Within r2SCAN+rVV10, the reaction Hf(acac)3* + F* + Hacac(g) → Hf(acac)4* + HF(g) at a top Hf atom (originally bonded to 5 F and 1 O) on am-HfO2 with 6.7 F per nm² of surface (1.19 nm² supercell) (remark: not checked against measurements; a state may be metastable; crowded by its periodic images; one patch of a glass that a learned potential made; the surface is metastable, as it has a lower form) is found to have a ligand uptake energy (negative = exothermic) of 0.26 eV. Within RPBE//r2SCAN+rVV10, the reaction Hf(CH3)3* + F* + CH4(g) → Hf(CH3)4* + HF(g) at a top Hf atom (originally bonded to 6 F) on HfF4(100) (1.52 nm² cell) (remark: not checked against measurements) is found to have a ligand uptake energy (negative = exothermic) of 3.12 eV. Within HSE06-D3(BJ)//r2SCAN+rVV10, the reaction Ga(tfac)* + Htfac(g) → Ga(tfac)2* + H* (on O) (tfac = trifluoroacetylacetonate) at a top Ga atom (originally bonded to 3 O) on clean β-Ga2O3(010) (1.37 nm² supercell) (remark: not checked against measurements; crowded by its periodic images; the surface is metastable, as it has a lower form) is found to have a ligand uptake energy (negative = exothermic) of -2.70 eV. Within HSE06-D3(BJ)//r2SCAN+rVV10, the reaction Al* + F* + CH3COOH(g) → Al(CH3COO)* + HF(g) at a top Al atom (originally bonded to 3 O and 3 F) on fluorinated α-Al2O3(0001), with 15.3 F per nm² (1.37 nm² cell) (remark: not checked against measurements) is found to have a ligand uptake energy (negative = exothermic) of 0.60 eV.